Simulation summary

| Compound | Symmetry | Theory | Result |
|---|---|---|---|
| Cu3KO2 | P-3m1, no. 164 | r2SCAN | calculated VBM–CBM gap 1.6 eV |
| HgPbRa | P6_3mc, no. 186 | r2SCAN | ΔE_f -0.6 eV/atom |